First-principles data

monoclinic hafnium dioxide, Cu-for-Hf substitution, charge -1, spin 1, about C1 symmetry, nucleus: Hf with 7 O at 2.03 to 2.26 Å, 3.79 Å from the atom with the most spin by hybrid DFT (HSE06) (remark: the ground state is unsure) -> net spin on the atom (in its Voronoi cell) 0.006 electrons, net s spin on the atom (in its PAW sphere) 0.001 electrons, net p spin on the atom (in its PAW sphere) 0.001 electrons, net d spin on the atom (in its PAW sphere) 0.006 electrons
diamond cubic silicon [Fd-3m], substitutional B impurity paired with Co at an interstitial site, charge 0, spin 1, about C3v symmetry, nucleus: Si with 4 Si at 2.35 to 2.37 Å, 4.4 Å from the atom with the most spin, mean of 6 alike by r²SCAN on HSE06 geometries -> net spin on the atom (in its Voronoi cell) 0.008 electrons
3C-silicon carbide [F-43m], C interstitial, 3C polytype, charge +1, spin 1/2, about D2 symmetry, nucleus: Si with 4 C at 1.87 to 1.89 Å, 7.35 Å from the atom with the most spin, mean of 4 alike by hybrid DFT (HSE06) -> net spin on the atom (in its Voronoi cell) 0.002 electrons, net s spin on the atom (in its PAW sphere) 0.001 electrons, net p spin on the atom (in its PAW sphere) 0.001 electrons
alpha-quartz SiO2 [P3221], C on Si's site next to F on O's site, charge 0, spin 1/2, about C1 symmetry, nucleus: Si with 4 O at 1.61 to 1.64 Å, 2.67 Å from the atom with the most spin by hybrid DFT (HSE06) -> net spin on the atom (in its Voronoi cell) 0.004 electrons, net s spin on the atom (in its PAW sphere) 0.002 electrons, net p spin on the atom (in its PAW sphere) 0.003 electrons, net d spin on the atom (in its PAW sphere) 0.001 electrons
β-silicon nitride [P6$_3$/m], Ge-for-Si substitution paired with O at an interstitial site, charge -1, spin 1/2, about C1 symmetry, nucleus: Si with 4 N at 1.72 to 1.75 Å, 2.98 Å from the atom with the most spin by r²SCAN on HSE06 geometries (remark: this charge is never the stable one) -> net spin on the atom (in its Voronoi cell) 0.000 electrons
zinc-blende GaP [F-43m], vacancy of P, charge -2, spin 1/2, about C2 symmetry, nucleus: P with 4 Ga at 2.36 to 2.39 Å, 6.39 Å from the atom with the most spin, mean of 2 alike by hybrid DFT (HSE06) (remark: this charge is never the stable one) -> net spin on the atom (in its Voronoi cell) 0.014 electrons, net s spin on the atom (in its PAW sphere) 0.003 electrons, net p spin on the atom (in its PAW sphere) 0.004 electrons, net d spin on the atom (in its PAW sphere) 0.001 electrons